{"formula": "4H-SiC", "case": "interstitial Ti (Ti_i), total magnetization (μB): 2 for q = +2, 3 for q = +1", "xc": "HSE06", "configuration coordinate displacement ΔQ for the +2/+1 transition [amu^½ Å]": 0.74, "maximum atomic displacement between charge states +2 and +1 [Å]": 0.05}
{"formula": "initially bare InP(110), after adsorbing 2.7 H per nm²", "case": "reaction 1/2 H2(g) → H(surface), 1.47 nm² cell", "xc": "r2SCAN+rVV10", "remark": "this method missed its lab check on metals", "cumulative average reaction energy up to this coverage, starting from zero [eV]": -0.18, "mean ΔE_rxn from 1.4 nm⁻² up to this coverage [eV]": -0.20}
{"formula": "TaSi2", "sg": "P6222", "case": "neutral Si vacancy", "xc": "RPBE on r2SCAN geometries", "remark": "not checked against measurements", "formation energy referenced to bulk Si [eV]": 1.81}
{"formula": "the reaction CHNH2* → CNH2* + H* on Al/Ir-terminated IrAl(110)", "xc": "optB88-vdW//rev-vdW-DF2", "remark": "not checked against measurements", "ΔE_r (each adsorbed species calculated separately) [eV]": -0.21}
{"formula": "amorphous InGaZnO4 with a low mass density of 4.75 g cm⁻³", "case": "O atom (bonded to 1 In, 1 Ga and 1 Zn at 1.81 to 2.09 Å), quenched sample no. 6, free of defects", "xc": "HSE06 on r2SCAN geometries", "remark": "such values missed their lab check; a learned potential made the glass", "¹⁷O quadrupolar coupling constant C_Q [MHz]": 4.73}
{"formula": "CuCl2 surface with (001) orientation", "case": "reaction Cu(NMe3)* + 2 Cl* → Cu vacancy + CuCl2(NMe3)(g) at a top Cu atom (originally bonded to 4 Cl), 1.67 nm² surface cell", "xc": "rev-vdW-DF2//r2SCAN+rVV10", "remark": "not checked against measurements; a lower magnetic state may exist; a state may be metastable; its electronic state is in doubt", "E_des(etch product) [eV]": 1.96}
{"formula": "gas-phase dissociative ionization e⁻ + GeCl2(NCMe) → GeCl(NCMe) + Cl⁺ + 2 e⁻", "case": "NCMe: acetonitrile", "xc": "r2SCAN-D4//ωB97X-D3(BJ)", "remark": "not checked against measurements", "thermochemical threshold E_th(0 K) [eV]": 16.99}
{"formula": "a-In–Ga–Zn–O with cation ratio In:Ga:Zn = 3:1:1", "case": "98 O atoms, quenched sample no. 3, free of defects", "xc": "r2SCAN", "remark": "not checked against measurements; a learned potential made the glass", "average initial-state O 1s binding energy shift of the 14 atoms coordinated by 4 In, relative to the average over all O atoms [eV]": -0.05, "initial-state O 1s core-electron binding energy (CEBE) relative to the mean of all O atoms, averaged across the 5 with bonds to 1 In and 2 Ga [eV]": 0.08, "average initial-state O 1s XPS chemical shift from the overall mean binding energy for the 6 atoms coordinated to 1 In, 1 Ga and 1 Zn [eV]": -0.09, "initial-state O 1s core-electron binding energy (CEBE) relative to the mean of all O atoms, averaged across the 3 with bonds to 1 In and 2 Zn [eV]": -0.30}
{"formula": "B3-type GaN with cation-site occupancies of 4.17% Mg and 4.17% Si", "case": "zero stress, one Ga44Mg2Si2N48 special quasirandom structure (SQS)", "xc": "r2SCAN+rVV10", "effective coordination number of nitrogen": 3.9, "average bond length of N [Å]": 1.935}
{"formula": "polar orthorhombic (Pca21) HfO2 with Ce on 25% of the cation sites", "case": "zero stress, single Hf24Ce8O64 SQS, single domain, axis 1 ∥ long axis, axis 3 ∥ P (fluorite reference)", "xc": "LDA", "remark": "not checked against measurements", "elastic stiffness coefficient c44 (Voigt notation) [GPa]": 79, "elastic stiffness coefficient c55 (Voigt notation) [GPa]": 76, "elastic stiffness coefficient c66 (Voigt notation) [GPa]": 105}
{"formula": "(000-1) face of 4H-SiC terminated by hydrogen", "case": "neutral S atom on C's site, 0.98 nm² supercell", "xc": "r2SCAN+rVV10", "remark": "a state is metallic, and so sensitive to the k-mesh", "mean length of the S atom's bonds to the host (in the top atomic layer, without that site's H) [Å]": 2.22}
{"formula": "a-In–Ga–Zn–O with cation ratio In:Ga:Zn = 2:2:1", "case": "In atom (neighbours O at 2.06, 2.07, 2.14, 2.15, 2.37 and 2.45 Å; nearest metal Ga at 2.97 Å), quenched sample no. 6, free of defects", "xc": "HSE06 ΔSCF on r2SCAN geometries", "remark": "not checked against measurements; a learned potential made the glass", "In 3d BE shift vs. mean In BE of the defect-free film [eV]": -0.09}
{"formula": "hydroxylated (001) face of monoclinic-phase HfO2 bearing 7.6 bridging OH groups per square nanometer", "case": "Cl atom (in Cl3Hf; bonded to Hf, and to Hf of the surface; accepting an H bond from O) of the adsorbed product of the step O-H* + HfCl4 → O-HfCl3* + HCl, 0.95 nm⁻² coverage", "xc": "r2SCAN+rVV10", "remark": "the product may have lower forms", "r(Cl-Hf) [Å]": 2.42, "distance from adsorbate Cl to the bonded surface Hf atom [Å]": 2.87, "H-to-acceptor distance in the hydrogen bond received from oxygen [Å]": 2.38, "height along the surface normal, measured from the adsorbate-free slab's topmost heavy atom [Å]": 1.4}
{"formula": "a-In–Ga–Zn–O with cation ratio In:Ga:Zn = 1:1:4", "case": "O atom (bonded to 1 Ga and 2 Zn; 3.56 Å from the defect) at an O vacancy holding one H (charge -1; as H on metal; the missing O was bonded to 1 Ga and 2 Zn; nearest metals Ga at 1.9 Å, Zn at 2.0 Å, Zn at 2.5 Å, Zn at 3.5 Å and Zn at 3.6 Å)", "xc": "r2SCAN", "remark": "not checked against measurements; a learned potential made the glass; metals trap two of the electrons, and in HSE06 such forms are almost never as stable as charge +1; includes a lasting rearrangement of the glass; without the cell's charged background, about 0.2 eV higher per unit of positive charge; with the core hole its sign may differ", "O 1s binding energy shift without final-state effects, relative to the O average in the defect-free film [eV]": -0.44, "change in the atom's initial-state O 1s binding energy on introducing the defect [eV]": -0.06}
{"formula": "bixbyite In2O3", "sg": "Ia-3", "case": "H–O defect pair (H_i–O_i), charge +1, C1 symmetry, local vibrational mode: the 2nd highest of 4, a bend or wag of H across its bond to O", "xc": "r2SCAN", "harmonic wavenumber [cm⁻¹]": 1362, "harmonic wavenumber for a supercell of 80 lattice sites with single-k-point sampling [cm⁻¹]": 1363, "harmonic LVM frequency ω after D-for-H substitution at the defect [cm⁻¹]": 970}
{"formula": "acac adsorbed on Co/Si-terminated CoSi2(110)", "case": "acac: acetylacetonate", "xc": "optB88-vdW//rev-vdW-DF2", "remark": "the same calculation in rev-vdW-DF2 missed its lab check", "formation energy E_f with respect to gaseous CH4, H2O and H2 [eV]": 3.37}
{"formula": "CH2OH* → CHOH* + H* on the Si-terminated (10-11) surface of hexagonal MoSi2", "xc": "optB88-vdW//rev-vdW-DF2", "remark": "not checked against measurements; the surface itself rearranges", "ΔE_r (each adsorbed species calculated separately) [eV]": 0.14}
{"formula": "W(110) slab with a single Cu-for-W substitution at 4.4 Å depth", "xc": "rev-vdW-DF2", "remark": "this method missed its lab check on pure metals", "reaction energy ΔE for host + Cu(s) → Cu-substituted host + W(s) [eV]": 1.46}
{"formula": "NiSi2", "sg": "Fm-3m", "case": "free-standing 1.24 nm thick (111) film, 12 atomic layers, both faces Si-terminated and cut 0.78 Å above the next Ni layer, with 8 H atoms/nm² adsorbed in an ordered layer on the top face, 300 K, current along [10-1], by projection on atomic spheres", "xc": "r2SCAN", "ballistic conductance fraction on the H adatoms [%]": 1.0, "fraction of the ballistic conductance carried by layer 1 from the top (Si) [%]": 4.6, "fraction of the ballistic conductance carried by layer 2 from the top (Ni) [%]": 14.4, "fraction of the ballistic conductance carried by layer 3 from the top (Si) [%]": 2.6, "fraction of the ballistic conductance carried by layer 4 from the top (Si) [%]": 4.0, "fraction of the ballistic conductance carried by layer 5 from the top (Ni) [%]": 14.8}
{"formula": "neutral Li atom interacting with a neutral Mg atom in vacuum", "case": "pair energy minus the sum of the isolated-atom energies, lowest state found", "xc": "scalar-relativistic r2SCAN", "remark": "not checked against measurements", "interatomic potential energy U(r) at r = 0.25 Å [eV]": 587.4, "interatomic potential energy U(r) at r = 0.3 Å [eV]": 413.2, "interatomic potential energy U(r) at r = 0.35 Å [eV]": 308.9, "interatomic potential energy U(r) at r = 0.4 Å [eV]": 238.7, "interatomic potential energy U(r) at r = 0.45 Å [eV]": 184.8, "interatomic potential energy U(r) at r = 0.5 Å [eV]": 142.8}
{"formula": "the gas-phase ion-pair formation e⁻ + SnMe3(NCO) → SnMe3⁺ + NCO⁻ + e⁻", "xc": "r2SCAN-D4//ωB97X-D3(BJ)", "remark": "not checked against measurements", "thermochemical threshold E_th(0 K) [eV]": 7.07}
{"formula": "F-terminated Si(100)-(2×1) (one F per dimer atom)", "case": "etch step (*Si)CF3 → *SiF + CF2(g) (CF2 leaving; once the site has reacted with 2 F2; C in place of the reacting Si atom), 1.18 nm² surface cell", "xc": "HSE06-D3(BJ)//r2SCAN+rVV10 with a ωB97M-V cluster correction", "remark": "r2SCAN+rVV10 missed its lab check on barriers; a lower path may exist; may include the relief of strain in an etched pit; other bonds change too; the saddle covers only part of the step", "energy barrier for the reverse reaction, starting from an intermediate [eV]": 1.47}
{"formula": "wz-GaN with a cation-site Sc concentration of 16.7%", "case": "(0001) layer biaxially strained by +3%, one quasi-random Ga40Sc8N48 structure, one polar domain", "xc": "r2SCAN", "remark": "the same calculation in r2SCAN+rVV10 missed its lab check", "effective piezoelectric coefficient d33,f of a clamped film along the film normal [pm/V]": 7.31}
{"formula": "gas-phase dissociative electron attachment e⁻ + SiH2Ph → SiHPh + H⁻", "xc": "ωB97M-V//ωB97X-D3(BJ)", "remark": "not checked against measurements", "thermochemical threshold E_th(0 K) [eV]": 1.91}
{"formula": "Si-site N in free-standing MoSi2N4 single layer", "xc": "HSE06", "largest stable q (signed) [e]": 0.00, "stable charge state, min. [e]": -1}
{"formula": "gas-phase dissociative electron attachment e⁻ + SiPh(OMe) → Si(OMe)⁻ + Ph", "xc": "PBE0-D3(BJ)//ωB97X-D3(BJ)", "remark": "not checked against measurements", "thermochemical threshold E_th(0 K) [eV]": 3.01}
{"formula": "gaseous ZrCp(OH)3", "case": "name: (cyclopentadienyl)trihydroxozirconium", "xc": "B2GP-PLYP-D3(BJ)//ωB97X-D3(BJ)", "remark": "not checked against measurements", "first vertical ionization energy [eV]": 9.09, "ionization energy (adiabatic) [eV]": 8.25}
{"formula": "α-quartz SiO2", "sg": "P3221", "case": "C on Si's site next to F on O's site, charge 0, spin 1/2, about C1 symmetry, nucleus: Si with 4 O at 1.61 to 1.64 Å, 2.67 Å from the atom with the most spin", "xc": "HSE06", "remark": "the isotropic part lacks core polarization", "smallest-magnitude principal value of the ²⁹Si hyperfine tensor [MHz]": -14.1, "intermediate-magnitude principal value of the ²⁹Si hyperfine tensor [MHz]": -14.3, "largest-magnitude principal component of A(²⁹Si) [MHz]": -20.3}
{"formula": "short-circuited Mo(110)/Hf0.5Zr0.5O2(001)/Mo(110) capacitor with a polar Pca2_1 film", "case": "8 cation planes thick, ordered alloy, bcc Mo strained to fit the film, abrupt single-domain model, polarization counted from cubic fluorite, with 1/2 O removed and 1/2 N added for each outermost cation at its top interface, polarized toward the top interface", "xc": "r2SCAN+rVV10", "remark": "not checked against measurements", "polarisation perpendicular to the film for its central atomic structure at E = 0, relative to Fm-3m fluorite [μC/cm²]": 52.9, "electric displacement at the centre of the film [μC/cm²]": 52.2, "out-of-plane lattice strain in the center of the film relative to bulk under the same in-plane strain [%]": 0.0, "bulk value of the average out-of-plane cation–anion polar shift [Å]": 0.29}
{"formula": "an O vacancy near the interface of monoclinic HfO2(001) on amorphous SiO2", "case": "6.0 Å into the amorphous SiO2 from interface 1, total charge 0, reaction: Si-Si + a free H atom → Si• + H-Si, or a bridge of H", "xc": "LC-ωPBE + transition-state theory with a kT/h prefactor", "remark": "one path at one site in one model; not checked against measurements", "log10(k_rev/s⁻¹) with zero-point energy correction at 125 °C": 7.0, "log10(k_rev/s⁻¹) with zero-point energy correction at 400 °C": 9.7}
{"formula": "3C polytype of SiC (F-43m) in which gallium substitutes for 1.56% of the carbon atoms (7.6×10²⁰ dopants per cm³)", "case": "non-SOC calculation, ordered array of neutral impurities, host at its undoped r2SCAN lattice constants", "xc": "r2SCAN", "remark": "not checked against measurements", "CBM weight on Ga [%]": 1.6, "CBM exchange splitting ΔE_ex (minority − majority) [eV]": 0.007}
{"formula": "SiCl2OCH(CH3)2 on Si-terminated C54-TiSi2(111)", "xc": "rev-vdW-DF2", "nearest-neighbour O_ads–Si_surf distance [Å]": 1.88, "nearest-neighbour Si_ads–Ti_surf distance [Å]": 2.54, "shortest Si_ads–Si_surf distance [Å]": 2.76, "d_C–C of the adsorbed species [Å]": 1.51, "adsorbate C–O bond length [Å]": 1.49, "adsorbate O–Si bond length [Å]": 1.78}